Simulation summary

DFT (r2SCAN) predicts that PtRuO4 in Cmmm has a smallest spin wave velocity of 3.3 km/s.
DFT (r2SCAN) predicts that Sr2MnZrS5 in Cmc2_1 has a smallest spin wave velocity of 0.40 km/s.